Computed values

| Crystal | System | Method | Result |
|---|---|---|---|
| the second intermediate in the aqueous oxidation of the Ge-Si bond of GeH2F-SiH3 (a cluster model of SiGe) by HO2⁻ | 3 further explicit waters, etchant at 1 mol/L, multistep oxidation; at this point: with the bond whole | B3LYP-D4/C-PCM | Ge–Si(leaving group) distance 2.697 angstrom |
| second transition state in the aqueous oxidation of the Ge-Si bond of GeH(OH)2-SiH3 (a cluster model of SiGe) by H2O2 with NH3 | 3 further explicit waters, etchant at 1 mol/L, its parts already together, multistep oxidation; at this point: Ge-O forms, Ge-Si breaks, O-O breaks and 2 H transfers | B3LYP-D4/C-PCM | Ge–Si(leaving group) distance 2.742 angstrom; imaginary-mode frequency ν_i (magnitude) 278 cm-1; forming Ge–O bond distance 2.614 angstrom; attack angle relative to the bond to the leaving group 38 degrees |